Simulation summary

According to HSE06, HgGaSbTe in Pmn2₁ has a theoretical E_g (direct) of 0.40 eV and a theoretical band gap including spin-orbit coupling of 0.18 eV.
At the HSE06 level, Y₄C₇ in P2₁/c shows a theoretical E_g (direct) of 0.67 eV.